Calculated properties

Crystal  Symmetry  Theory  Result
AlCu$_2$Ni  F$\bar{4}$3m, cubic  DFT-r2SCAN  N(E) within ~0.2 eV of E$_F$ 0.376 states/eV per atom; mean carrier speed at the Fermi energy 8.601 10⁵ m/s
TaAl  P4/mmm  DFT-PBE  N(E) within ~0.2 eV of E$_F$ 0.388 states/eV per atom; mean carrier speed at the Fermi energy 5.980 10⁵ m/s; directionally averaged bare plasma frequency 5.308 eV; in-plane Drude plasma frequency 4.679 eV; Drude plasma frequency for light polarized along c 6.381 eV; direction-averaged ρλ 12.90 10⁻¹⁶ Ω m²